| Formula | Case | Functional | Shortest bond length from Ga to the ligand's phosphoryl O [Å] | Longest bond length from Ga to the ligand's phosphoryl O [Å] | Minimum Ga–O(H2O) bond distance [Å] | Length of the longest gallium–water bond [Å] |
|---|---|---|---|---|---|---|
| [Ga(C₂H₇O₇P₂)(H₂O)₄]²⁺(aq) | octahedral, singlet, ligand bound by 2 phosphoryl O, protonated at alcohol O and phosphoryl O ×3; ligand, in any protonation state: 1-hydroxyethane-1,1-diphosphonate | B3LYP-D4/C-PCM with no outer waters | 1.933 | 1.966 | 2.011 | 2.018 |